Calculated properties

reaction Sc(Me-amd)Cp2(g) + 4 Al(CH3)3(g) → Al3Sc(s) + AlCp(g) + CpH(g) + CH3NCCH2(g) + 6 C2H4(g) + HCN(g) + 7 H2(g), Me-amd: N,N'-dimethylacetamidinate by rev-vdW-DF2 (remark: this method missed its lab check, putting depositions too far uphill) → ΔE_rxn (electronic) 12.77 eV, reaction free energy at 200 °C with each gas at 1 bar 4.78 eV, reaction free energy at 300 °C with each gas at 1 bar 3.41 eV, reaction free energy at 400 °C with each gas at 1 bar 2.05 eV
MoOF3 adsorbed on Mo(110) by rev-vdW-DF2 (remark: this method missed its lab check on binding energies) → free energy of adsorption with harmonic vibrational contributions at 200 °C and 10 Pa -2.70 eV, free energy of adsorption with harmonic vibrational contributions at 300 °C and 10 Pa -2.39 eV, free energy of adsorption with harmonic vibrational contributions at 400 °C and 10 Pa -2.09 eV
InGaZnO4 (amorphous), O atom (bonded to 1 In and 2 Ga; 3.80 Å from the defect) at an O vacancy (charge 0; the missing O was bonded to 3 In and 1 Ga; nearest metals In at 1.7 Å, In at 2.2 Å, Ga at 2.2 Å, In at 2.3 Å and Ga at 3.5 Å) by HSE06 on r2SCAN geometries (remark: such values missed their lab check; a learned potential made the glass; it may ionize in a larger cell) → electric quadrupole coupling constant C_Q of the O-17 nucleus 5.49 MHz
wurtzite AlN (space group P63mc), vacancy of N, net spin 0 μB at charge -1 and 1 μB at charge -2 by HSE (remark: the spin is unsure; a lower electronic state was found; the carrier changes its orbital on the way; such barriers missed their lab check, and real ones can be far lower) → classical electron capture barrier at charge -1 from the configuration coordinate diagram 0.18 eV, nonradiative electron capture barrier in the Marcus approximation, charge state -1 before capture 0.14 eV
CH3C(CH3)N on Si-terminated CoSi2(111) by rev-vdW-DF2 → shortest N–Si bond length between adsorbate and surface 1.77 Å, shortest N–Co bond length between adsorbate and surface 1.94 Å, C–C bond length in the adsorbate 1.50 Å, C–N bond length in the adsorbate 1.29 Å
methylated amorphous SiO2 (a model of SiOCH), with 2.8 Si-CH3 and 1.4 OH per nm², carrying the product of C-H* + RuO4 → C-(RuO4·H)*, reaction RuO2(OH)(μ-O)* + H2 → RuHO(OH)2(μ-O)*, 1.45 nm² cell by r2SCAN+rVV10 (remark: one patch of a glass that a learned potential made; the slab may have a lower form) → transition-state Bader charge of the reacting Ru atom 2.03 e, transition-state Bader charge of the reacting O atom -0.88 e
surface reaction CH3OH_ads → CH3_ads + OH_ads at the Al/Co-terminated (110) surface of CoAl by optB88-vdW//rev-vdW-DF2 (remark: the same calculation in rev-vdW-DF2 missed its lab check; the program warned about an electronic state) → transition-state energy relative to the adsorbed reactant 1.16 eV, Ea,app (from the gas-phase reactant) 0.51 eV
Si0.5Ge0.5(100), with OH on each dimer's Si and H on its Ge, on alternate sides of the row, band of the Ge-H stretch of GeH bonded to Ge and two Si (mixed with the Ge-H stretch of GeH bonded to two Ge and Si; 2 modes per cell), 1.2 nm² cell by r2SCAN+rVV10 (remark: one random arrangement of the alloy) → d_avg of the bonds involved in the stretching mode 1.544 Å, Cartesian harmonic force constant k coupling the two atoms along their bond 14.7 eV/Å², proportion of the band due to the named motion 77 %
amorphous In-Ga-Zn-O (In:Ga:Zn = 1:3:6), Zn atom (neighbours O at 1.93, 1.95, 2.01 and 2.07 Å; nearest metal Zn at 3.09 Å; 4.46 Å from the defect) at an O vacancy (charge +1; the missing O was bonded to 1 In, 1 Ga and 2 Zn; nearest metals Ga at 1.8 Å, In at 2.0 Å, Zn at 2.1 Å, Zn at 2.1 Å and Zn at 3.5 Å) by LAK on r2SCAN geometries (remark: a learned potential made the glass; this form is never the stable one in HSE06) → s-channel spin population in the atom's projector augmented-wave sphere 0.003 electrons, p component of the local spin magnetization in the PAW sphere 0.004 electrons, d spin density integrated over the atom's PAW sphere 0.002 electrons
Ruddlesden-Popper-type Ba3Zr2O7, (001) film at +2% biaxial strain, space group Cmcm by r2SCAN+rVV10 (remark: not checked against measurements) → O weight at the valence band maximum (VBM) 0.98, proportion of the conduction band edge derived from zirconium states 0.89, proportion of the conduction band edge derived from barium states 0.07
gaseous [RuCp(CO)2]2 by ωB97M-V//PBE0-D3(BJ) → spin multiplicity of the lowest-energy spin state 1
Ga2O3 (amorphous), Ga atom (bonded to 5 O; 3.79 Å from the defect) at an O vacancy (charge +2; the missing O was bonded to 3 Ga; nearest metals Ga at 2.2 Å, Ga at 2.4 Å, Ga at 2.7 Å, Ga at 3.4 Å and Ga at 3.5 Å) by r²SCAN (remark: not checked against measurements; a learned potential made the glass; without the cell's charged background, about 0.2 eV higher per unit of positive charge; with the core hole its sign may differ) → initial-state chemical shift of the Ga 1s binding energy from its mean in the defect-free film 0.17 eV, ΔEB(Ga 1s, initial state) with respect to the same site in the defect-free cell 0.19 eV